Q: What does r2SCAN give for Ge on Al's site next to Si on Al's site in wurtzite AlN (space group P63mc) (charge -2) (remark: such values missed their lab check)?
A: The initial-state shift in N 1s core-electron binding energy (ΔCEBE) from its perfect-crystal value, for a single atom 5.7 Å from the defect center is -1.27 eV and the initial-state N 1s core-level shift (CLS) in binding energy vs. pristine bulk, mean over 2 atoms 6.2 Å from the defect centre is -1.19 eV.